DFT results

Q: What does LAK give for the (010) orthorhombic Ag2PdO2 surface (#71) (6.7 Å film)?
A: The calculated band gap is 0.00 eV.

Task: estimate the HSE06@PBE result for the (11-20) surface of CsO3Cl (R3m) (9.5 Å film).
Answer: ionisation energy 7.39 eV

Task: estimate the hybrid DFT (HSE06) result for the (100) surface of SrCuSeF (P4/nmm) (6.0 Å film).
Answer: ionisation energy 3.87 eV

Task: estimate the DFT (r2SCAN) result for the (100) tetragonal InGaAl2P4 surface (#121) (11.1 Å film).
Answer: CBM depth below vacuum 4.10 eV